{"compound": "Si(001)-supported HfO2/SiO2 containing La dopants", "system": "Si atom (bonded to 4 O at 1.59 to 1.62 Å; 1.7 Å into the amorphous SiO2 from the Si/SiO2 interface at the channel's upper face) in a stack", "method": "HSE06 ΔSCF", "remark": "atoms' shifts narrowly missed their lab check; one small model of the interface; the frozen core made Si's shifts 12% too large in test molecules; includes this model's interface dipole", "core-level Si 2p binding-energy shift (relative to the mean line inside the Si) [eV]": 3.70}